Computed values

DFT-PBEsol predicts that Heusler GaNi₂Nb in Fm3̄m has a DOS within ~0.2 eV of E_F of 0.613 states/eV per atom and an average v_F of 3.265 10⁵ m/s.
DFT-PBEsol predicts that a (110)-oriented CuBaAs surface in I4₁md (9.4 Å thick film) has an IP of 3.30 eV.